{"formula": "adsorbed AlI3 on IrAl(110) (mixed Al/Ir termination, I precoverage 4.9 nm⁻²)", "case": "surface cell area 1.02 nm²", "xc": "rev-vdW-DF2", "remark": "this method missed its lab check on clean surfaces", "Ead (negative = bound) [eV]": -0.95}